Formula  Symmetry  System  Theory  Remark  Result
LaCoSb2(101)  P4/nmm  film thickness 8.0 Å  HSE06  -  density of states within about 0.2 eV of the Fermi energy 0.241 states/eV per atom; spin polarisation near the Fermi level -2.95 %; highest spin moment of any atom 1.915 Bohr magnetons
ScPt2Zn2Ga2(0001)  R-3m  film thickness 6.9 Å  LDA (VWN)  -  density of states within about 0.2 eV of the Fermi energy 0.529 states/eV per atom
TaCrN(10-10)  P31m  film thickness 4.4 Å  PBEsol  -  density of states within about 0.2 eV of the Fermi energy 0.769 states/eV per atom; spin polarisation near the Fermi level 6.35 %; highest spin moment of any atom 1.194 Bohr magnetons
CaAuIn  Pnma  (100) surface, 3.6 Å film  r2SCAN+D4  doubtful  density of states within about 0.2 eV of the Fermi energy 0.541 states/eV per atom
AgCu2Al2  P4/mbm  -  r2SCAN  -  density of states within about 0.2 eV of the Fermi energy 0.240 states/eV per atom
BaAuZnIn(11-20)  R3m  film thickness 4.5 Å  r2SCAN  -  density of states within about 0.2 eV of the Fermi energy 0.580 states/eV per atom
Ca2Pd3Sb(10-10)  P63/mmc  film thickness 14.5 Å  LDA  -  density of states within about 0.2 eV of the Fermi energy 0.517 states/eV per atom
SrAuBi2  -  thin (100)-oriented layer, around 7 Å in thickness, indices relative to the ordered structure's axes, outermost Sr exchanged for Ca  HSE06  -  density of states within about 0.2 eV of the Fermi energy 0.508 states/eV per atom